formula, symmetry, case, functional, remark, result
hexagonal Sr-Pt-Zn compound SrPtZn, P6_3/mmc, -, r2SCAN meta-GGA, -, volume 23.6 Å³ per atom
MoO2Cl2, -, "N at the O position (N_O) (site 2 of 2) in a sheet, sublattice concentration 1/8", r2SCAN+rVV10, doubtful: it includes the strain energy of another functional's geometry, substitution energy 4.62 eV
monoclinic iron antimonide (FeSb4), C2, "Pt at the Fe position (Pt_Fe), sublattice concentration 1/6", DFT (PBEsol), -, substitution energy -0.61 eV
tetragonal cesium rubidium telluride (CsRbTe), P4/nmm, -, SevenNet-0 (machine-learned potential), -, bulk modulus 10 GPa
orthorhombic Na2CsH2F, Immm, "neutral missing H atom (v_H), 30-atom simulation cell", r2SCANh, -, computed widest gap near the Fermi level 2.138 eV; computed gap between filled and empty levels 1.274 eV; net spin moment of the cell 1 μB; largest spin moment on one atom 0.018 μB
tetragonal yttrium aluminum silicide (YAlSi), I4_1md, "(110) slab, 7.2 Å thick film", WC, doubtful: it includes the strain energy of another functional's geometry, surface energy 1.26 J/m²
monoclinic Pt-Pd-Sn compound Pt2Pd2Sn, C2/m, "(100) slab, 9.4 Å thick film", PET-OMat-S (machine-learned potential), -, surface energy 1.24 J/m²
orthorhombic Ru2LaGeN, Cmcm, "(100) slab, 3.9 Å thick film", r2SCAN+SOC, -, density of states within about 0.2 eV of the Fermi level 0.574 states/eV per atom
InAl3As2Sb2, R3m, "(11-20) surface, 6.4 Å film", HSE06 hybrid DFT, -, computed band gap 0.75 eV
tetragonal lanthanum tin nitride (La6Sn3N2), I4/mmm, -, r2SCAN meta-GGA, -, lattice constant a 4.993 Å; lattice constant c 26.42 Å; density 6.140 g/cm³; mean distance to the nearest neighbour 2.710 Å; mean distance from La to its nearest neighbour 2.484 Å
Nb6Mn7, R-3m, -, r2SCAN meta-GGA, -, volume 13.9 Å³ per atom
cubic ordered Hf0.5Ti0.5Ni2, F-43m, "Cu at the Ni position (Cu_Ni), sublattice concentration 1/16", DFT-LDA, -, density of states within about 0.4 eV of the Fermi level 1.128 states/eV per atom